Calculated properties

[GFN1-xTB (tight binding)] ordered WSe1.75S0.25 in Cm (remark: doubtful): average electron effective mass = 0.72 m₀
[HSE06+D3] InSbS in C2/m, freestanding sheet, 2 layers: average electron effective mass = 0.22 m₀
[PBEsol+D3] Na5HCl4 in R-3m: average electron effective mass = 0.39 m₀
[OFR2] CuSbSeTe in C2/m: average electron effective mass = 0.13 m₀
[r²SCAN+D3(BJ)] CaOBr in C2/m (remark: doubtful): average electron effective mass = 1.28 m₀
[r2SCAN] Ba4SrAu2O8 in I4/mmm: average electron effective mass = 0.63 m₀
[OFR2] Mg2Cd3STe4 in Imm2: average electron effective mass = 0.14 m₀
[r²SCAN+rVV10+SOC] MgHg2S3 in Cmc2_1: average electron effective mass = 0.14 m₀
[rVV10] ZnBi2F12 in P-1: average electron effective mass = 0.74 m₀
[optB88-vdW] Mo4S6TeSe in P1: average electron effective mass = 0.69 m₀
[TASK] SeS3 in P1 (remark: doubtful): average electron effective mass = 1.20 m₀
[r²SCAN+rVV10] ScOCl (scandium oxide chloride) in Pmmn, freestanding sheet, 3 layers: average electron effective mass = 1.24 m₀
[HSE12s] InPO4 (indium orthophosphate) in I-4: average electron effective mass = 0.59 m₀
[HSE06] SrSiAs2O8 in C2/m: average electron effective mass = 0.46 m₀
[r2SCAN] SrInGaO4 in Imma: average electron effective mass = 0.30 m₀
[LDA] SrAgBiSe3 in P2_1/m: average electron effective mass = 0.23 m₀
[r2SCAN] NaAg2TlSe2 in P-3m1 (remark: doubtful: the gap is so narrow that the bands may be inverted): average electron effective mass = 0.05 m₀
[r²SCAN+D3(BJ)] HfZrSSe3 in Cm (remark: doubtful): average electron effective mass = 0.56 m₀
[PBEsol] NaAlSnPbO6 in R3: average electron effective mass = 0.26 m₀
[r2SCAN] BaPdO3 in P6_3mc: average electron effective mass = 1.46 m₀
[TM] SrPtTeO6 in P312: average electron effective mass = 2.62 m₀
[PBEsol] K4Si2AsP3 in Cm: average electron effective mass = 0.75 m₀
[r²SCAN+rVV10] BiGaO3 in Pmc2_1: average electron effective mass = 0.41 m₀
[LDA] alpha-ZrI2 in P21/m (remark: doubtful: the gap is so narrow that the bands may be inverted): average electron effective mass = 0.87 m₀